Computed values

In3GaAl4SbAs7 (Pm), +2.4% biaxial strain in the (100) plane
functional: r²SCAN0
calculated band gap: 1.6 eV

cubic KTaO3
functional: r2SCAN
remark: doubtful
hole mass (harmonic mean over directions): 1.479 m_e

AgCu7 (P-6m2, No. 187)
functional: EAM (force field)
volume: 14 Å³ per atom

BaCaHgP2 (Cmc21)
functional: r2SCAN
density: 5.507 g/cm³
mean distance to the nearest neighbour: 2.814 Å
lattice constant a: 4.332 Å
lattice constant b: 17.44 Å
lattice constant c: 7.023 Å
mean distance from the Hg site to its 4 nearest neighbours: 2.691 Å

Co3Ni (P-6m2, No. 187), -0.5% equibiaxial strain in (0001)
functional: PBEsol+DMFT
largest lasting moment of a d shell in the paramagnet: 0.754 μB
largest instantaneous moment of a d shell: 1.607 μB
mass enhancement of the quasiparticles: 2.100

coesite (SiO2), under uniaxial strain of -2.4% in the [001] direction
functional: HSE06
longest distance from Si to its first shell of neighbours: 1.621 Å

VMoSe4 (Cm, No. 8)
functional: HSE06+D3(BJ)
volume: 18 Å³ per atom

Hf4BP3 (Pm-3m)
functional: PBEsol
density of states within about 0.2 eV of the Fermi level: 0.359 states/eV per atom

COTe (R3m, No. 160), under uniaxial strain of +2% in the [11-20] direction
functional: HSE06+D3
volume: 31 Å³ per atom

AlAsSiS (P3m1, No. 156)
functional: HSE06+BSE
reflectance at 589 nm: 26.71 %
refractive index at 589 nm: 3.139

Sc4Hf2TlIn (P4/mmm, No. 123), +1.5% equibiaxial strain in (001)
functional: PET-OMAD-S (machine-learned potential)
energy relative to the unstrained cell: 1.525 meV/atom
mean in-plane stress, positive in tension: 0.750 GPa

CrWP8 (C2, No. 5)
functional: LAK
remark: doubtful: it includes the strain energy of another functional's geometry
energy of formation: -0.1 eV per atom